First-principles data

Formula & Symmetry & System & Theory & Remark & Result \\
\hline
cubic SrCu₃Mn₄O₁₂ & Im3̄ & - & HSE06 & the magnetic order is undecided & maximum local moment m_max 2.60 Bohr magnetons; volume magnetization μ_0M 0.56 T; FM stabilisation energy against the most favourable competing order -65 meV per magnetic atom \\
Rb3Te2S & P-62m & - & HSE06 & - & theoretical min. direct gap 1.74 eV \\
tetragonal TiSn₂O₄ & P4₂/mbc & - & r2SCAN+rVV10 & - & mean atomic volume 15.2 Å³ per atom \\
CaB2C2 & I4/mcm & - & r2SCAN+rVV10 & - & crystal density 2.72 g/cm3; energy above the lowest-energy combination of other phases -80 meV atom⁻¹; cohesive energy of the solid 6.49 eV atom⁻¹ \\
tetragonal Tl₇Bi & I4/mmm & - & r²SCAN & - & net magnetic moment μ 0.00 μ_B/atom \\
trigonal TiMnFe₄ & P3̄m1 & - & r²SCAN & - & theoretical VBM–CBM gap 0.00 eV \\
tetragonal Ba₅B₄TeO₁₄ & P4/mnc & - & diffusion Monte Carlo on cohesion (with LDA's fixed nodes) & - & E_coh (DMC) 5.79 eV atom⁻¹ \\
hexagonal Lu₂Co₃Ru & P6₃/mmc & - & r²SCAN & - & G 20 GPa; modulus of elasticity 57 GPa \\
ZrCoSi & Pnma & - & r²SCAN & - & E(lowest non-altermagnetic order) − E(lowest altermagnetic order) -1.5 meV per magnetic atom \\
cubic Ba₂MnTeO₆ & Fm3̄m & - & HSE06 & - & ΔE_f -2.17 eV atom⁻¹ \\
tetragonal Ta₄MoFe & P4/mmm & (001)-oriented surface & r²SCAN & - & work function φ 4.27 eV \\
cubic Ta₆AlSb & Pm3̄ & (321)-oriented surface & PBEsol & - & surface energy σ 2.31 J m⁻² \\
orthorhombic Sc₆Ni₂Si & Immm & - & PBEsol & - & mean atomic volume 18.7 Å³ per atom \\
half-Heusler MnNiSb & F4̄3m & - & the relaxation of a second structure type (r2SCAN) & - & uncorrected DFT energy gap in the ZrBeSi structure type 0.00 eV \\
hexagonal V₂PtC & P6₃/mmc & - & r2SCAN+DMFT at 600 K with a fixed double counting, paramagnetic & - & charge gap of the paramagnetic DMFT solution 0.0 eV; DMFT mass enhancement 1.16; instantaneous local moment from dynamical mean-field theory 1.759 Bohr magnetons; DMFT local moment m_loc on long timescales 0.11 Bohr magnetons \\
hexagonal Re₂C & P6₃/mmc & - & r²SCAN & - & mean atomic volume 11.5 Å³ per atom \\